DFT results

## cubic BN (F-43m) with Ge/(Ge+N) = 1.56% (1.3×10²¹ cm⁻³), without spin-orbit coupling, r2SCAN cell size and shape kept as before doping, periodically spaced neutral dopants, local point group 3m
LAK on r²SCAN geometries results
remark: not checked against measurements; another form is close in energy, and other methods may prefer it
calculated mean energy of the lowest minority-spin impurity band in the gap above the valence band edge: 1.89 eV
calculated bottom of the lowest minority-spin dopant-induced band in the gap, with respect to the VBM: 1.72 eV
calculated maximum energy of the lowest minority-spin defect band in the gap above the valence band edge: 2.13 eV
filling fraction of the lowest-lying minority-spin impurity band within the gap: 100 %
Ge contribution to the lowest impurity band within the band gap, minority-spin channel: 35 %
lowest minority-spin in-gap IB weight on Ge's neighbors: 29 %

## AlN (P63mc) with Te on 2.78% of the N sites (1.3×10²¹ cm⁻³), periodic array of neutral dopants, at the undoped r2SCAN lattice, site symmetry m, no spin-orbit coupling
HSE06 on r²SCAN geometries results
remark: not checked against measurements; the valence band edge is ill-defined
calculated mean energy of the lowest minority-spin impurity band in the gap above the valence band edge: 0.32 eV
calculated bottom of the lowest minority-spin dopant-induced band in the gap, with respect to the VBM: 0.22 eV
calculated maximum energy of the lowest minority-spin defect band in the gap above the valence band edge: 0.58 eV
filling fraction of the lowest-lying minority-spin impurity band within the gap: 100 %
Te contribution to the lowest impurity band within the band gap, minority-spin channel: 46 %
lowest minority-spin in-gap IB weight on Te's neighbors: 8 %